Simulation summary

## V4Au2CN [P-3m1], (10-10) surface, 12.6 Å film
DFT-r2SCAN results
mean distance to the nearest neighbour: 2.159 Å
distance between the film's outermost nuclei: 11.77 Å
shortest distance between two atoms: 1.879 Å

## (001) Ni2SeTe2 surface [P-1], d_slab = 14.9 Å
DFT-r2SCAN results
mean distance to the nearest neighbour: 2.415 Å
distance between the film's outermost nuclei: 13.52 Å
shortest distance between two atoms: 2.316 Å

## (010) SrBiO2Cl surface [P2_1/m], d_slab = 6.3 Å
DFT-HSE06 results
mean distance to the nearest neighbour: 2.299 Å
distance between the film's outermost nuclei: 4.248 Å
shortest distance between two atoms: 2.025 Å

## (100) MnFeHfSi2 surface [I-4m2], d_slab = 3.7 Å
DFT-PBEsol results
mean distance to the nearest neighbour: 2.373 Å
distance between the film's outermost nuclei: 3.157 Å
shortest distance between two atoms: 2.269 Å

## Ag4Al3, (100) film, about 11 Å thick ({211} on the underlying cubic axes), with Cu for the outermost Ag
DFT-PBEsol results
mean distance to the nearest neighbour: 2.588 Å
height between the outermost atoms: 9.018 Å
distance from a replaced site to the nearest atom of the rest of the film: 2.481 Å

## CuInSn2 [P4/mmm], (110) surface, 4.5 Å film
DFT-r2SCAN results
mean distance to the nearest neighbour: 2.809 Å
distance between the film's outermost nuclei: 2.428 Å
shortest distance between two atoms: 2.639 Å

## Au3InGaSb, (100) film, about 8 Å thick (on the ordered crystal's own axes), with Pb for the outermost In
DFT-PBEsol results
mean distance to the nearest neighbour: 2.663 Å
height between the outermost atoms: 6.989 Å
distance from a replaced site to the nearest atom of the rest of the film: 2.781 Å

## MnAu6Ag2 [C2/m], (100) surface, 8.6 Å film
DFT-r2SCAN results
mean distance to the nearest neighbour: 2.801 Å
distance between the film's outermost nuclei: 7.138 Å
shortest distance between two atoms: 2.745 Å

## CoNi2, (0001) film, about 12 Å thick ({111} on the underlying cubic axes), with Cu for the outermost Ni
DFT-PBEsol results
mean distance to the nearest neighbour: 2.431 Å
height between the outermost atoms: 10.10 Å
distance from a replaced site to the nearest atom of the rest of the film: 2.508 Å

## α-CsReO4 [I41/amd], (001) surface, 11.0 Å film
DFT-r2SCAN results
mean distance to the nearest neighbour: 1.964 Å
distance between the film's outermost nuclei: 9.296 Å
shortest distance between two atoms: 1.737 Å

## LaPtPdIn, film with its surfaces parallel to the (10-10) planes, thickness ≈ 8 Å, Y substituted for the outermost La
DFT-PBEsol results
mean distance to the nearest neighbour: 2.717 Å
height between the outermost atoms: 6.207 Å
distance from a replaced site to the nearest atom of the rest of the film: 2.738 Å

## (010) ordered Sc0.5Ga0.25Al0.25N surface [C2/m], d_slab = 6.1 Å
DFT-HSE06 results
mean distance to the nearest neighbour: 1.948 Å
distance between the film's outermost nuclei: 4.735 Å
shortest distance between two atoms: 1.883 Å

## (110) Mo8Cr surface [I4/mmm], d_slab = 13.1 Å
DFT-r2SCAN results
mean distance to the nearest neighbour: 2.628 Å
distance between the film's outermost nuclei: 10.84 Å
shortest distance between two atoms: 2.573 Å

## (11-20) ordered Mg0.4Cd0.6S surface [R-3m], d_slab = 5.6 Å
DFT-r2SCAN results
mean distance to the nearest neighbour: 2.594 Å
distance between the film's outermost nuclei: 3.816 Å
shortest distance between two atoms: 2.457 Å

## (001) V3Ru surface [Cmcm], d_slab = 8.4 Å
DFT-r2SCAN results
mean distance to the nearest neighbour: 2.511 Å
distance between the film's outermost nuclei: 6.207 Å
shortest distance between two atoms: 2.501 Å

## (100) ZrTaN3 surface [Pnma], d_slab = 11.4 Å
DFT-HSE06 results
mean distance to the nearest neighbour: 2.073 Å
distance between the film's outermost nuclei: 10.62 Å
shortest distance between two atoms: 1.915 Å

## MoCoGe, (001) film, about 14 Å thick (on the ordered crystal's own axes), with Ta for the outermost Mo
DFT-PBEsol results
mean distance to the nearest neighbour: 2.396 Å
height between the outermost atoms: 12.79 Å
distance from a replaced site to the nearest atom of the rest of the film: 2.522 Å

## (100) TiIrCoGe surface [I-4m2], d_slab = 9.6 Å
DFT-r2SCAN results
mean distance to the nearest neighbour: 2.448 Å
distance between the film's outermost nuclei: 8.207 Å
shortest distance between two atoms: 2.196 Å

## (100) Ti2TaW2Mo4 surface [C2/m], d_slab = 6.4 Å
DFT-r2SCAN results
mean distance to the nearest neighbour: 2.604 Å
distance between the film's outermost nuclei: 5.316 Å
shortest distance between two atoms: 2.495 Å

## Na2HgF4 [C2/m], (001) surface, 10.2 Å film
DFT-HSE06 results
mean distance to the nearest neighbour: 2.231 Å
distance between the film's outermost nuclei: 7.770 Å
shortest distance between two atoms: 2.166 Å

## (100) InGa2As2Sb surface [Imm2], d_slab = 4.2 Å
DFT-r2SCAN results
mean distance to the nearest neighbour: 2.478 Å
distance between the film's outermost nuclei: 3.005 Å
shortest distance between two atoms: 2.397 Å

## (11-20) Ta7Mo surface [R-3m], d_slab = 11.5 Å
DFT-r2SCAN results
mean distance to the nearest neighbour: 2.746 Å
distance between the film's outermost nuclei: 9.149 Å
shortest distance between two atoms: 2.702 Å

## RbLiRuF6 [P312], (11-20) surface, 10.6 Å film
DFT-r2SCAN results
mean distance to the nearest neighbour: 1.954 Å
distance between the film's outermost nuclei: 10.12 Å
shortest distance between two atoms: 1.681 Å

## La6SbBi5 [C2/m], (010) surface, 20.8 Å film
DFT-r2SCAN results
mean distance to the nearest neighbour: 3.276 Å
distance between the film's outermost nuclei: 18.96 Å
shortest distance between two atoms: 3.156 Å